First-principles data

DFT (r2SCAN) predicts that Nb3Ru4Al (R-3m) has an atomic volume of 15 Å³/atom. DFT-PBEsol gives CoPt2Ni9 (P-3m1) (biaxial ε_∥ = +0.5%, (0001) plane) a perpendicular strain ε_⊥ along the (0001) normal of -0.332 %.